## clean Ru(0001), reaction Mo(PhEt)2 → C16H19Mo* + H* (by C-H scission; Mo(PhEt)2 = bis(ethylbenzene)molybdenum), 1.01 nm² surface unit cell
optB88-vdW//r2SCAN+rVV10 results
remark: not checked against measurements; a structure isn't fully relaxed
adsorbed-product state energy with respect to the isolated reactants (with annealing of the surface): -3.25 eV

## aluminum (space group Fm-3m, cubic), B-O interstitial pair, 108-site cell, d(B–O) = 3.22 Å, 1 host neighbor in common, CN(B–Al) = 6, CN(O–Al) = 4
r²SCAN results
remark: not checked against measurements
binding energy (positive for attraction): 0.202 eV

## gas-phase SnClI₂ fragmenting into SnClI and atomic iodine
ωB97M-V//ωB97X-D3(BJ) results
remark: not checked against measurements
bond strength (BDE, 0 K): 0.84 eV

## interstitial H in non-crystalline In-Zn oxide of metal ratio In:Zn = 1:3, sample #5 (153 atoms), Fermi level at the CBM, relative to ½H₂
HSE06 results
remark: a learned potential made the glass; the activation energy is too high, to judge by measurements; the highest saddle's energy is only estimated
E_f + Em (lowest formation energy, long-range migration barrier), q = +1: 0.15 eV

## hydroxylated α-cristobalite SiO₂(101) (single silanols, 4.9 OH/nm²), band of the symmetric Ru-C stretch of CH bonded to two C and Ru (one mode per cell) at the reacting site after the step O-H* + Ru(EtCp)(dmpd) → O-Ru(EtCp)* + Hdmpd (dmpd = 2,4-dimethylpentadienyl), 1.6 nm² supercell
r2SCAN+rVV10 results
remark: the product may have lower forms
average length of the stretching bonds: 2.106 angstrom
k∥ (Cartesian, interatomic, along the bond): 9.0 eV/Å²

## Si_Al in Al₃Sc(111) (top surface layer, Al/Sc-terminated)
BEEF-vdW on rescaled rev-vdW-DF2 geometries results
remark: the same calculation in rev-vdW-DF2 missed its lab check on pure metals
substitution energy of Si for Al relative to bulk Si and bulk Al: -0.15 eV
impurity segregation energy, E(this site) − E(same site type 4.9 Å deep): -0.31 eV

## (100) silicon with a 2×1 dimer reconstruction and every dimer atom singly H-terminated, etch step (*Si)2(*SiH)SiH + HCl(g) → (*Si)2SiHCl + *SiH2 (HCl breaking the Si-Si dimer bond; doped with As; As in place of a subsurface Si, two bonds from the site), 1.18 nm² supercell
r2SCAN+rVV10 results
remark: a state is metallic, and so sensitive to the k-mesh; for very heavy doping, and the dopant's effect is uncertain by about 0.1 eV
product Si-Cl bond length (new bond): 2.07 angstrom
product Si-H bond length (new bond): 1.48 angstrom

## AlCl₃ adsorbed on the bare (0001) facet of Re, coverage 0.95 × 10¹⁴ cm⁻², molecular state
r2SCAN+rVV10 results
shortest Cl-Re bond length between adsorbate and surface: 2.74 angstrom
shortest Al-Re bond length between adsorbate and surface: 2.67 angstrom
largest change in Al-Cl bond length on adsorption: 0.105 angstrom

## gallium phosphide (space group F-43m, cubic), shear displacement of 1/2[1-10] across the (111) slip plane, shuffle set, 3% compressive strain normal to the slip plane, including work against the constant normal stress
LDA on r2SCAN geometries results
remark: not checked against measurements
unstable stacking-fault energy, relaxed only along the normal: 1431 mJ/m²

## beta-silicon nitride (space group P6₃/m, hexagonal), germanium-for-silicon substitution neighboring an interstitial oxygen atom, charge -1, spin 1/2, about C1 symmetry, nucleus: Ge with 4 N at 1.82 to 1.83 Å, part of the defect, 2.71 Å from the atom with the most spin
HSE06 results
remark: this charge is never the stable one; the isotropic part lacks core polarization
principal HFCC A(⁷³Ge), smallest in magnitude: -0.10 MHz
⁷³Ge principal hyperfine coupling constant of intermediate magnitude: 0.22 MHz
principal component of A(⁷³Ge) with the largest absolute value: 0.52 MHz

## gaseous PS2, name: phosphorus disulfide
ωB97X-D3(BJ) results
P–S interatomic distance (central atom to ligand): 1.898 angstrom
S–P–S angle: 133 deg

## indium phosphide (space group F-43m, cubic), uniaxial tension along [100] superimposed on a constant hydrostatic pressure of 4 GPa, other stress components relaxed, stress and strain relative to the hydrostatic state
r²SCAN results
ε_trans (⊥ load, ⊥ [010]) at ε_axial = +1%: -0.4 %
ε_trans (⊥ load, ⊥ [010]) at ε_axial = +2.5%: -0.9 %
ε_trans (⊥ load, ⊥ [010]) at ε_axial = +5%: -1.8 %
ε_trans (⊥ load, ⊥ [010]) at ε_axial = +7.5%: -2.7 %
ε_trans (⊥ load, ⊥ [010]) at ε_axial = +10%: -3.4 %
ε_trans (⊥ load, ⊥ [010]) at ε_axial = +12.5%: -4.2 %

## O-vacancy defect in a-In-Ga-Zn-O of metal composition In:Ga:Zn = 4:1:1 (atomic)
HISS + transition-state theory with r2SCAN prefactors results
remark: a learned potential made the glass; not checked against measurements
σEa of the defect diffusion coefficient over samples, charge +2, 100 to 400 °C: 0.30 eV

## In_i in amorphous Ti₃₇Al₂₇C₃₆, geometry-optimized from the largest cavities, site average
RPBE on r2SCAN geometries results
remark: not checked against measurements; a learned potential made the glass
E_sol (ref. bulk In): 1.33 eV

## beta-gallium oxide (space group C2/m, monoclinic), carbon-for-oxygen substitution neighboring a chlorine-for-oxygen substitution, lowest formation energy configuration for each q
DD-r2SCAN results
remark: not checked against measurements
defect relaxation volume in charge state -1 at EF = E_VBM: 19.9 Å^3
relaxation volume at charge -1, Fermi level at the bottom of the conduction band: 12.7 Å^3
slope of defect formation energy vs. (001) biaxial tensile strain, charge state -1, Fermi level at VBM: -329 meV/%
strain coefficient of the formation energy for uniaxial stress along [100], tension positive, charge state q = -1, EF = VBM: -88 meV/%

## Mo(NMe2)4 adsorbed on hydroxylated monoclinic ZrO2(-111), with 4.5 bridging OH per nm², coverage 0.75 × 10¹⁴ cm⁻², molecular state
ωB97M-V//r2SCAN+rVV10 results
remark: not checked against measurements; at best metastable, as a reacted form is lower in r2SCAN+rVV10; a bond of the surface opens
ΔE_ads (negative means binding): -1.85 eV

## NH₃* + Cl* → NH₂* + HCl* step on the (100) surface of CoSi with mixed Co/Si termination
harmonic transition-state theory on RPBE//rev-vdW-DF2 results
log10 k_fwd (s⁻¹ per site, unit coverages) at 200 °C: 0.7
log10 k_fwd (s⁻¹ per site, unit coverages) at 300 °C: 2.8
log10 k_fwd (s⁻¹ per site, unit coverages) at 400 °C: 4.2
log10 of the reverse rate constant in s⁻¹ at 300 °C, per site at unit coverages: 10.4

## the gas-phase dissociation VO2(OH)⁺ → VO2 + OH⁺
ωB97M-V//ωB97X-D3(BJ) results
remark: not checked against measurements; unsure, as CCSD(T) disagrees; the double hybrid and the other functionals disagree
fragmentation energy at 0 K: 6.77 eV

## amorphous TiO₂ surface with an OH density of 4.1 nm⁻², dicarbonyl(cyclopentadienyl)(ethyl)ruthenium adsorbed, surface cell area 1.46 nm², p = 10 Pa
transition-state theory on r2SCAN+rVV10 results
remark: not checked against measurements; one patch of a glass that a learned potential made
log10 of the equilibrium site occupancy (fraction of sites) by the intact molecule at 250 °C, neglecting reactions: -5.6

## reaction SiCl(NH₂)₃(g) + e⁻ → Si(NH₂)₃⁺(g) + Cl(g) + 2e⁻
B2GP-PLYP-D3(BJ)//ωB97X-D3(BJ) results
remark: not checked against measurements
thermochemical threshold Eth(0 K): 10.35 eV

## aqueous NbO(OH)₂-ONbO(OH)₂ + H₂O₂ reaction (Nb–O cleaved, etchant O–O bond preserved, Nb₂O₅ cluster model), with 3 extra explicit water molecules and 1 M etchant, route where the new group first attaches to the metal
LC-ωPBE-D3(BJ)/SMD//B3LYP-D4 results
remark: this method missed its lab check; in ωB97M-V/SMD it lies below a neighboring minimum, so is no barrier from that side; includes the metal's uptake of water; the metal may hold too few waters; forms with a further bridge, which can be much lower, were left out
G(TS1) − G(separated reactants) for Nb–O formation at 25 °C: -2.1 kJ mol⁻¹
Gibbs free energy change from the separate reactants to transition state 3 (forming the Nb–O bond and transferring H) at 25 °C: -16.5 kJ mol⁻¹

## aqueous reaction with reactants H₂O and GeHF(SiH₃)₂ and products H₂ and GeF(OH)(SiH₃)₂, 1 mol dm⁻³ in pure water, undissociated forms, no explicit solvent
ωB97M-V/C-PCM//B3LYP-D4 results
remark: checked against only a few measurements
change in Gibbs energy on reaction at 25 °C: -20.2 kJ mol⁻¹

## anatase TiO₂ supercell of 8 formula units with 1 Al and 1 P substituting for Ti, stress-free P1 structure, lowest-energy arrangement identified, parent anatase axes, a ≤ b
r2SCAN+rVV10 results
remark: not checked against measurements; includes local shifts around the defects
average polar displacement of Ti along a: 0.044 angstrom
mean polar displacement Δ_Ti along b: 0.014 angstrom
c component of the average Ti polar displacement: 0.005 angstrom

## Mo (space group Im-3m), Al on Mo's site at the top of the slip by 1/2[11-1] on (112)
PBEsol on r2SCAN geometries results
remark: not checked against measurements
ΔE_seg (site adjacent to the fault plane, nearest position, negative = segregation favored): -0.364 eV

## crystalline InAs (F-43m) containing 6.25 Cd_In impurities per hundred In sites (1.1×10²¹ cm⁻³), periodic impurity array (q = 0), undoped r2SCAN+rVV10 latt. params., w/o SOC
LAK on r2SCAN geometries results
remark: not checked against measurements
EV − EF: 0.252 eV
energy difference between the conduction band edge and the Fermi level (Ec − EF): 0.839 eV

## the gas-phase reaction BCl2(NEtMe) → BCl2(NHMe) + C2H4
ωB97M(2)//PBE0-D3(BJ) results
remark: not checked against measurements
enthalpy of activation, ΔH‡, at T = 298 K for one step: 348.6 kJ mol⁻¹

## gaseous Nb(NtBu)(NEt2)2⁻, singlet, anion of: (tert-butylimido)bis(diethylamido)niobium
B2GP-PLYP-D3(BJ)//ωB97X-D3(BJ) results
triplet energy relative to the singlet (without ZPE): 0.43 eV

## aluminum- and yttrium-doped Pca2_1 ZrO₂ with the two dopants on 3.12% and 3.12% of the cation sites respectively and 1.56% of the O sites vacant for charge compensation, zero stress, single Zr₃₀AlYO₆₃ SQS, homogeneous polarization switching via the tetragonal phase
r2SCAN+rVV10 results
mean distance moved by the anions relative to the cations: 0.483 angstrom
path-averaged Z* per anion: -1.96 e

## Ca-doped polar orthorhombic HfO₂ (Pca2₁) with Ca on 3.12% of cation sites and charge-compensating vacancies on 1.56% of O sites, (001) film, +2% biaxial strain, Hf₃₁CaO₆₃ SQS cell, single domain, axis 1 = long axis, axis 3 ∥ P (fluorite reference)
PBEsol results
remark: not checked against measurements
d33,f along the film normal: -5.57 pm/V

## Ag (space group Fm-3m), Ru on Ag's site next to a vacancy of Ag, in the lowest form on its migration path
r²SCAN results
local moment of the impurity atom: 1.7 μ_B
difference in total spin moment between the defective and perfect supercells, M(defect) − M(perfect): 1.7 μ_B

## polar orthorhombic (Pca21) ZrO2 with Si on 6.25% of the cation sites, clamped to the polar phase's (111) plane at 0% biaxial strain, in its own lowest orientation, one quasi-random Zr30Si2O64 cell
LDA results
remark: not checked against measurements
relative energy (polar Pca2_1 film = 0): 0.0 meV per formula unit

## amorphous phase of InGaZnO₄ (270 K/ps quench), O atom (bonded to 1 Ga and 3 Zn; 2.64 Å from the defect) at an O vacancy holding one H (charge -1; as H on metal; the missing O was bonded to 1 In, 1 Ga and 2 Zn; nearest metals Zn at 1.8 Å, In at 2.0 Å, Ga at 2.2 Å, Zn at 2.3 Å and In at 3.4 Å)
r²SCAN results
remark: not checked against measurements; a learned potential made the glass; it may ionize in a larger cell; metals trap two of the electrons, and in HSE06 such forms are almost never as stable as charge +1; includes a lasting rearrangement of the glass; without the cell's charged background, about 0.2 eV higher per unit of positive charge; with the core hole its sign may differ
O 1s binding energy shift in the initial-state approximation, relative to the O mean in the pristine film: -0.05 eV
O 1s BE shift (initial state only, same atom, defective minus pristine): -0.29 eV